Computed values

Calculations on a B atom (bonded to 3 F, and to O of the surface) of intact adsorbed BF3 on pristine monoclinic HfO₂(001) (surface concentration Γ = 0.95 nm⁻²) with r²SCAN ΔSCF on r²SCAN+rVV10 geometries (remark: its lab check passed, but had no case like this; the surface is metastable, as it has a lower form; partly dissociated, with a bond stretched by over 18%; at best metastable, as a reacted form is lower; a bond of the surface opens) yield an E_B(B 1s) (adsorbate-free surface E_vac = 0, calibrated to one experimental line) of 200.11 eV. Calculations on a B atom (bonded to 3 Cl, and to O of the surface) of intact adsorbed BCl3 on Si₀.₅Ge₀.₅(100) with every Si–Ge dimer saturated by OH (on Si) and H (on Ge), adjacent dimers in a row oppositely oriented (surface concentration Γ = 0.82 nm⁻²) with PBEsol ΔSCF on r²SCAN+rVV10 geometries (remark: its lab check passed, but had no case like this; one random arrangement of the alloy) yield an E_B(B 1s) (adsorbate-free surface E_vac = 0, calibrated to one experimental line) of 197.83 eV. Calculations on a B atom (bonded to 3 F, and to N of the surface) of intact adsorbed BF3 on NH₂/H-terminated Si(100)-(2×1) (one of each per dimer, all NH₂ on the same side of the dimer row) (surface concentration Γ = 0.85 nm⁻²) with HSE06 ΔSCF on r²SCAN+rVV10 geometries (remark: its lab check passed, but had no case like this) yield an E_B(B 1s) (adsorbate-free surface E_vac = 0, calibrated to one experimental line) of 197.98 eV.